DFT results

Formula & Space group & Case & Method & Result & measured \\
\hline
Al$_2$Fe$_{20}$MgB$_6$ & Fm$\bar{3}$m & - & DFT-PBE & unit cell dimension a 10.65 Å & - \\
ZnHgSe$_2$ & P3m1 & at 1.5 GPa & PET-MAD-S 1.6 (machine-learned potential) & volume 25.4 Å^3/atom & - \\
Fe$_2$GeSi & P$\bar{6}$m2 & +3% biaxial strain in the (0001) plane & DFT-PBE & magnetic moment 0.53 μB/atom & unstrained FeSi0.5Ge0.5 (alloy, P213): saturation moment per atom 0.1 μB (polycrystal, spontaneous moment) \\
CsKBr2 & P-3m1 & - & PET-OMat-S (machine-learned potential) & volume 43.8 Å^3/atom & - \\